DFT results

Ti3SiC (Pm-3m) was studied in GGA-PBEsol, where its direction-averaged Drude plasma frequency equals 2.457 eV, its (ρλ)_avg over directions equals 16.80 10⁻¹⁶ Ω m², its polycrystalline Poisson's ratio ν (Hill average) equals 0.369, its longitudinal wave speed c$_{L}$ in a polycrystal equals 7.347 km s⁻¹, its aggregate shear-wave velocity V$_{S}$ equals 3.351 km s⁻¹ and its Debye temperature Θ$_{D}$ from the average sound velocity equals 470.7 K.

rhombohedral ordered Bi$_{2}$Se$_{0.5}$Te$_{2.5}$ (R$\bar{3}$m, #166) was studied in DFT-LDA (remark: without LO-TO splitting), where its maximum zone-center phonon frequency (no LO-TO splitting) equals 150 cm⁻¹.

GaN (P42/mnm) was studied in r²SCAN, where its a equals 5.477 Å, its lattice constant c equals 3.189 Å, its crystal density equals 5.813 g/cm^3, its average distance from each atom to its closest neighbor equals 1.920 Å, its minimum first-shell distance around Ga equals 1.920 Å and its longest Ga bond length in the first coordination shell equals 1.982 Å. Experimentally, GaN (P63mc) has a density of 6.1 g/cm³ (298 K).

trigonal CuSnSb (P3m1, #156) was studied in HSEsol, where its DOS within ~0.2 eV of E$_{F}$ equals 0.325 states/eV per atom and its ⟨v$_{F}$⟩ equals 10.70 10⁵ m/s.

trigonal ZnI$_{2}$ (P$\bar{3}$m1, #164) was studied in r²SCAN+rVV10, where its formation energy per atom equals -0.85 eV atom⁻¹. Experiment gives ZnI2 (P-3m1) a formation enthalpy of -208 kJ/mol (CdI2 type).

AgGa2SbTe2 (I-4m2) was studied in SevenNet-0 (machine-learned potential), where its min. optical phonon freq. at Γ (imag. as negative) equals 37.45 cm⁻¹.

Within PET-OMAD-S (machine-learned potential), Al4N2AsSb (Pmm2) (remark: doubtful: it relaxed to a cell whose proportions differ from the given one's by over 8%) is found to have a min. optical phonon freq. at Γ (imag. as negative) of 47.22 cm⁻¹.

Within r²SCAN, rhombohedral Ti$_{3}$Ru$_{4}$Cu (R$\bar{3}$m, #166) is found to have a formation energy per atom of -0.54 eV atom⁻¹.